Simulation summary

Compound  Symmetry  Functional  Remark  Result
LaCoInO₅  No. 62  r²SCAN+U  the magnetic order is undecided  maximum local moment m_max 2.33 Bohr magnetons; magnetisation μ0M 0.32 T; magnitude of the spin polarization at the Fermi level 98 %; magnetic energy difference ΔE = E_other − EFM (lowest-energy other order) 0.0 meV per magnetic atom
AuGaSiO5  P21/m  r²SCAN  -  net spin moment 0.00 μB per atom